Simulation summary

compound; theory; R(Mn-P_LG) in the reactant, LG = leaving group [Å]; overall Wiberg-Mayer bond order between the leaving ligand and the rest of the complex; relaxed force constant of the dissociating bond [N/m]; Σq_Bader over the atoms of the leaving ligand, reactant state [e]; D_e to unrelaxed fragments [kJ/mol]
the gas-phase reaction MnCp(CO)2(PEt3) → MnCp(CO)2 + PEt3; PBE0-D3(BJ); 2.199; 0.64; 189; 0.22; 258